Task: estimate the DFT-r2SCAN result for BaGa2H2 (P-3m1) (remark: may be too low, without LO-TO splitting).
Answer: maximum phonon frequency 1516 cm-1